Computed values

compound & system & method & remark & 298 K enthalpy referenced to the isolated reactants [kJ mol⁻¹] \\
\hline
the reactant complex of the gas-phase abstraction Al(CH3CH(CH3)O)(CH3)2 + OH → Al(CH3C(CH3)O)(CH3)2 + H2O & doublet & r²SCAN-D4//ωB97X-D3(BJ) & not checked against measurements & -231.4 \\
reactant-side complex (gas-phase oxidative addition, RhCl(CO) + HI → RhHClI(CO)) & triplet electronic state & r²SCAN-D4//ωB97X-D3(BJ) & not checked against measurements & -56.2 \\
encounter complex of Si(OCH3)3(CH2CH2CH3) and SiF(OH)(OSiH3)2 on the gas-phase pathway to Si(OCH3)2(CH2CH2CH3)(OSiF(OSiH3)2) and CH3OH & singlet; second reactant: a molecular model of a silanol beside a fluoride; surface modeled: silica & ωB97M-V//ωB97X-D3(BJ) & not checked against measurements & -54.2 \\
gas-phase ligand-exchange intermediate (reactants CuCl + AlH(CH3)2, products CuH + Al(CH3)2Cl) & singlet, both breaking and forming bonds present & PW6B95-D3(BJ)//ωB97X-D3(BJ) & not checked against measurements & -185.4 \\
post-reaction complex for the gas-phase ligand metathesis NbF5 + Al(CH3)2Cl → NbClF4 + Al(CH3)2F & 2S+1 = 1 & PBE0-D3(BJ)//ωB97X-D3(BJ) & not checked against measurements & -121.8 \\
the reactant complex of the gas-phase protolysis ScCl3 + H2O2 → Sc(OOH)Cl2 + HCl & singlet & PBE0-D3(BJ)//ωB97X-D3(BJ) & not checked against measurements & -111.2 \\
product complex of the gas-phase protolysis Al(CH3CH(CH3)O)(CH3)2 + HCl → Al(CH3)2Cl + CH3CH(CH3)OH & 2S+1 = 1 & PW6B95-D3(BJ)//ωB97X-D3(BJ) & not checked against measurements & -130.2 \\
the reactant complex of the gas-phase ligand exchange Al(CH3)2Cl + SiH2Cl2 → AlH(CH3)Cl + SiHCl2CH3 & singlet & ωB97M-V//ωB97X-D3(BJ) & not checked against measurements & -32.5 \\
post-reaction complex for the gas-phase ligand metathesis WO2Cl2 + AlH3 → WH(O)2Cl + AlH2Cl & 2S+1 = 1 & r²SCAN-D4//ωB97X-D3(BJ) & not checked against measurements & -151.4 \\
gas-phase ligand-exchange intermediate (reactants RhCl3 + Al(C2H5)3, products Rh(C2H5)Cl2 + Al(C2H5)2Cl) & singlet, both breaking and forming bonds present & ωB97M-V//ωB97X-D3(BJ) & not checked against measurements; a ground state's spin is unsure & -307.4 \\
the reactant complex of the gas-phase ligand exchange TaCl5 + Al(C2H5)3 → Ta(C2H5)Cl4 + Al(C2H5)2Cl & singlet & PW6B95-D3(BJ)//ωB97X-D3(BJ) & not checked against measurements & -48.1 \\
reactant-side complex (gas-phase oxidative addition, Mo(CO)5 + SiH2Cl2 → MoH(SiHCl2)(CO)5) & 2S+1 = 1 & r²SCAN-D4//ωB97X-D3(BJ) & not checked against measurements & -58.2 \\
intermediate of the gas-phase ligand exchange InCp + AlH3 → InH + AlH2Cp & singlet, both breaking and forming bonds present & r²SCAN-D4//ωB97X-D3(BJ) & not checked against measurements & -62.3 \\
an intermediate of the gas-phase ligand exchange Al(CH3)2Cl + BH3 → AlH(CH3)Cl + BH2CH3 & singlet, with both the old and the new bonds & PW6B95-D3(BJ)//ωB97X-D3(BJ) & not checked against measurements & -130.5 \\
the reactant complex of the gas-phase reaction Hf(MeCp)2(CH3)2 + HOSiH2OSiH2OH → Hf(OSiH2OSiH2OH)(MeCp)2(CH3) + CH4 & singlet; second reactant: a molecular model of a pair of neighbouring silanols; surface modeled: silica & r²SCAN-D4//ωB97X-D3(BJ) & not checked against measurements & -28.9 \\
reactant complex of the gas-phase oxidative addition Ru(C2H5)Cp(CO) + Si2H6 → Ru(C2H5)(SiH3)2Cp(CO) & 2S+1 = 1 & PBE0-D3(BJ)//ωB97X-D3(BJ) & not checked against measurements & -103.6 \\
post-reaction complex for the gas-phase ligand metathesis AlF3 + SiCl4 → AlClF2 + SiCl3F & 2S+1 = 1 & ωB97M-V//ωB97X-D3(BJ) & not checked against measurements & -80.9 \\
an intermediate of the gas-phase ligand exchange AlF3 + TiCl4 → AlClF2 + TiCl3F & singlet, with both the old and the new bonds & ωB97M-V//ωB97X-D3(BJ) & not checked against measurements & -91.5 \\
reactant complex of the gas-phase oxidative addition Ir(Me-amd)(CO)2 + HCl → IrH(Me-amd)Cl(CO)2 & singlet; Me-amd: N,N'-dimethylacetamidinate & PBE0-D3(BJ)//ωB97X-D3(BJ) & not checked against measurements & -37.4 \\
encounter complex of MoCl4 and SiCl2 preceding the gas-phase insertion that yields Mo(SiCl3)Cl3 & triplet electronic state & PBE0-D3(BJ)//ωB97X-D3(BJ) & not checked against measurements & -42.8 \\
entrance-channel complex of the gas-phase Rh(CH2CHCH2)(CO)2 + AlH3 → RhH(CO)2 + AlH2(CH2CHCH2) exchange reaction & 2S+1 = 1 & r²SCAN-D4//ωB97X-D3(BJ) & not checked against measurements & -70.0 \\
the reactant complex of the gas-phase protolysis Ru(EtCp)(dmpd) + HCOOH → Ru(EtCp)(HCOO) + Hdmpd & singlet; Hdmpd: 2,4-dimethyl-1,3-pentadiene, dmpd: 2,4-dimethylpentadienyl & PW6B95-D3(BJ)//ωB97X-D3(BJ) & not checked against measurements & -38.9 \\
post-reaction complex for the gas-phase ligand metathesis Ti(CH3)Cl3 + BH3 → TiHCl3 + BH2CH3 & 2S+1 = 1 & PBE0-D3(BJ)//ωB97X-D3(BJ) & not checked against measurements & -182.4 \\
the reactant complex of the gas-phase reaction MoO2Br2 + Si(OH)(NH2)3 → MoO(OSi(NH2)3)(OH)Br2 & singlet; second reactant: a molecular model of a silanol on nitride; surface modeled: silicon nitride & r²SCAN-D4//ωB97X-D3(BJ) & not checked against measurements & -78.5 \\